We ran HSE06 on an O vacancy near the SiO2/Si0.5Ge0.5(001) interface, with Si0.5Ge0.5 strained to Si (0.7 Å into the amorphous SiO2 from interface 2, at a site bonded to 2 Si) (remark: one site in one model; one charge is only metastable; includes a wider rearrangement of the stack; the carrier is trapped on other atoms nearby; this method missed its lab check) and found that its transition level above valence band of Si0.5Ge0.5 (0/-1) is 2.14 eV, its transition level below conduction band of Si0.5Ge0.5 (0/-1) is -1.40 eV, its transition level above valence band of amorphous SiO2 (0/-1) is 6.77 eV and its transition level below conduction band of amorphous SiO2 (0/-1) is 0.71 eV.
We ran TASK on a Si vacancy near the heterointerface of Si0.5Ge0.5 coherently grown on Si(001) (2.1 Å into the Si0.5Ge0.5 from interface 1, at a site bonded to 2 Ge + 2 Si) (remark: one site in one model; the same calculation in HSE06 missed its lab check) and found that its transition level above valence band of Si0.5Ge0.5 (-1/-2) is 0.22 eV.